First-principles data

When an In atom (bonded to 6 O at 2.08 to 2.40 Å) in amorphous InGaZnO₄ (a-InGaZnO₄) (quenched, defect-free, sample ID 6) is calculated with LAK on r2SCAN geometries (remark: such values missed their lab check, which had only other elements; a learned potential made the glass; the sign means little, as η is near 1), the C_Q(¹¹⁵In) is 167 MHz.
When an In atom (bonded to 5 O at 2.08 to 2.24 Å) in amorphous In₂O₃ (a-In₂O₃) (quenched, defect-free, sample ID 4) is calculated with r2SCAN with semicore states (remark: such values missed their lab check, which had only other elements; a learned potential made the glass; the sign means little, as η is near 1), the C_Q(¹¹⁵In) is 136 MHz.
When an In atom (bonded to 5 O; to 6 O without the defect; 2.78 Å from the defect) at interstitial H (charge -1; as H on metal; nearest metals In at 1.8 Å, Zn at 2.0 Å, In at 2.8 Å, In at 2.9 Å and Ga at 2.9 Å) in amorphous 2:1:1 indium-gallium-zinc oxide is calculated with HSE06 on r2SCAN geometries (remark: such values missed their lab check, which had only other elements; a learned potential made the glass; usually not the lowest form at this charge), the C_Q(¹¹⁵In) is 191 MHz.
When an In atom (bonded to 6 O; 3.83 Å from the defect) at an O vacancy holding one H (charge -1; as H on metal; the missing O was bonded to 1 In, 1 Ga and 2 Zn; nearest metals In at 1.4 Å, In at 2.1 Å, In at 2.1 Å, Zn at 3.0 Å and Ga at 3.4 Å) in amorphous 4:2:3 indium-gallium-zinc oxide is calculated with r2SCAN meta-GGA (remark: such values missed their lab check, which had only other elements; a learned potential made the glass; metals trap two of the electrons, and in HSE06 such forms are almost never as stable as charge +1), the C_Q(¹¹⁵In) is -274 MHz and the quadrupolar asymmetry parameter η_Q is 0.60.
When an In atom (bonded to 5 O; to 4 O without the defect; 2.70 Å from the defect) at interstitial H (charge -1; as a hydroxyl; nearest metals Zn at 2.4 Å, Zn at 2.4 Å, Zn at 2.5 Å, In at 2.7 Å and In at 3.0 Å) in a-In-Zn-O (cation ratio In:Zn = 1:1) is calculated with LAK on r2SCAN geometries (remark: such values missed their lab check, which had only other elements; a learned potential made the glass; it may ionize in a larger cell; metals trap two of the electrons, and in HSE06 such forms are almost never as stable as charge +1), the C_Q(¹¹⁵In) is 146 MHz.